Calculated properties

Task: estimate the DFT-r2SCAN result for a (100) slab of In2AsSb (space group #12) (13.5 Å film).
Answer: mean distance to the nearest neighbour 2.760 Å, distance between the film's outermost nuclei 12.48 Å and shortest distance between two atoms 2.656 Å

Task: estimate the DFT-r2SCAN result for a (0001) slab of yttrium platinum phosphide Y2Pt6P (space group #166) (5.7 Å film).
Answer: mean distance to the nearest neighbour 2.464 Å, distance between the film's outermost nuclei 3.244 Å and shortest distance between two atoms 2.336 Å

Task: estimate the DFT-r2SCAN result for a (11-20) slab of magnesium molybdenum nitride MgMoN2 (space group #194) (7.2 Å film).
Answer: mean distance to the nearest neighbour 2.006 Å, distance between the film's outermost nuclei 5.845 Å and shortest distance between two atoms 1.865 Å

Q: What does DFT-r2SCAN give for the (110) surface of YCrO4 (space group I41/amd) (10.0 Å film)?
A: The mean distance to the nearest neighbour is 1.795 Å, the distance between the film's outermost nuclei is 9.556 Å and the shortest distance between two atoms is 1.670 Å.

Q: What does DFT-r2SCAN give for a (110) slab of Sc3RuPt2 intermetallic (space group #123) (9.3 Å film)?
A: The mean distance to the nearest neighbour is 2.708 Å, the distance between the film's outermost nuclei is 7.128 Å and the shortest distance between two atoms is 2.613 Å.

Q: What does DFT-PBEsol give for a slab model of the (101) surface of LaYAu4 intermetallic (about 10 Å thick, with Pd for the outermost Au)?
A: The mean distance to the nearest neighbour is 2.836 Å, the height between the outermost atoms is 8.130 Å and the distance from a replaced site to the nearest atom of the rest of the film is 2.733 Å.

Task: estimate the DFT-HSE06 result for a (110) slab of ZrGeO4 (zirconium germanate) (space group #141) (9.5 Å film).
Answer: mean distance to the nearest neighbour 1.811 Å, distance between the film's outermost nuclei 9.033 Å and shortest distance between two atoms 1.729 Å

Q: What does DFT-r2SCAN give for the (010) surface of Nb2AsP (space group Imm2) (5.1 Å film)?
A: The mean distance to the nearest neighbour is 2.498 Å, the distance between the film's outermost nuclei is 3.346 Å and the shortest distance between two atoms is 2.355 Å.

Q: What does DFT-r2SCAN give for a (110) slab of rhodium gallium antimonide RhGaSb (space group #216) (10.8 Å film)?
A: The mean distance to the nearest neighbour is 2.586 Å, the distance between the film's outermost nuclei is 9.007 Å and the shortest distance between two atoms is 2.481 Å.

Task: estimate the DFT-r2SCAN result for a (10-10) slab of Mo2Zn intermetallic (space group #164) (15.3 Å film).
Answer: mean distance to the nearest neighbour 2.560 Å, distance between the film's outermost nuclei 13.61 Å and shortest distance between two atoms 2.408 Å

Task: estimate the DFT-HSE06 result for a (11-20) slab of KNCO (space group #160) (10.4 Å film).
Answer: mean distance to the nearest neighbour 1.580 Å, distance between the film's outermost nuclei 8.286 Å and shortest distance between two atoms 1.180 Å

Q: What does DFT-HSE06 give for the (110) surface of MgSO4 (space group I41/amd) (9.3 Å film)?
A: The mean distance to the nearest neighbour is 1.583 Å, the distance between the film's outermost nuclei is 8.777 Å and the shortest distance between two atoms is 1.465 Å.

Q: What does DFT-r2SCAN give for a (010) slab of calcium platinum phosphide Ca2PtP (space group #38) (6.4 Å film)?
A: The mean distance to the nearest neighbour is 2.646 Å, the distance between the film's outermost nuclei is 4.680 Å and the shortest distance between two atoms is 2.269 Å.

Q: What does DFT-r2SCAN give for the (10-10) surface of Sc3CoAl3Sn2 (space group P-62m) (12.0 Å film)?
A: The mean distance to the nearest neighbour is 2.628 Å, the distance between the film's outermost nuclei is 10.43 Å and the shortest distance between two atoms is 2.510 Å.

Task: estimate the DFT-HSE06 result for the (010) surface of Cd3Zn2Se2Te3 (space group Imm2) (8.7 Å film).
Answer: mean distance to the nearest neighbour 2.619 Å, distance between the film's outermost nuclei 7.513 Å and shortest distance between two atoms 2.423 Å

Q: What does HSE06+D3 give for an isolated sheet of ZrTeSe4 (space group #10) (2 layers)?
A: The mean distance to the nearest neighbour is 2.702 Å, the height between the outermost atoms is 9.440 Å and the mean spacing of the layers is 6.270 Å.

Task: estimate the DFT-HSE06 result for a (11-20) slab of Cd2Zn2Se3Te (space group #160) (4.2 Å film).
Answer: mean distance to the nearest neighbour 2.486 Å, distance between the film's outermost nuclei 2.669 Å and shortest distance between two atoms 2.384 Å

Task: estimate the DFT-HSE06 result for a (001) slab of lithium calcium arsenide LiCaAs (space group #62) (11.8 Å film).
Answer: mean distance to the nearest neighbour 2.682 Å, distance between the film's outermost nuclei 10.58 Å and shortest distance between two atoms 2.535 Å

Task: estimate the DFT-r2SCAN result for a (001) slab of palladium nickel phosphide PdNi2P (space group #63) (13.0 Å film).
Answer: mean distance to the nearest neighbour 2.249 Å, distance between the film's outermost nuclei 11.89 Å and shortest distance between two atoms 2.146 Å

Task: estimate the DFT-r2SCAN result for the (11-20) surface of Na2TaVSe4 (space group P-6m2) (3.5 Å film).
Answer: mean distance to the nearest neighbour 2.600 Å, distance between the film's outermost nuclei 2.132 Å and shortest distance between two atoms 2.451 Å

Task: estimate the DFT-r2SCAN result for a (110) slab of W3Cr2 intermetallic (space group #123) (4.3 Å film).
Answer: mean distance to the nearest neighbour 2.447 Å, distance between the film's outermost nuclei 2.099 Å and shortest distance between two atoms 2.416 Å

Q: What does rVV10 give for a sheet of CrSeBr (space group P3m1) (2 layers)?
A: The mean distance to the nearest neighbour is 2.555 Å, the height between the outermost atoms is 9.138 Å and the mean spacing of the layers is 6.160 Å.

Q: What does DFT-PBEsol give for a (100) slab of niobium nickel silicide NbNiSi2 (space group #129) (3.5 Å film)?
A: The mean distance to the nearest neighbour is 2.340 Å, the distance between the film's outermost nuclei is 2.362 Å and the shortest distance between two atoms is 2.198 Å.

Task: estimate the DFT-PBEsol result for a (11-20) slab of FeCo4Ni3 intermetallic (space group #160) (4.9 Å film).
Answer: mean distance to the nearest neighbour 2.358 Å, distance between the film's outermost nuclei 3.752 Å and shortest distance between two atoms 2.342 Å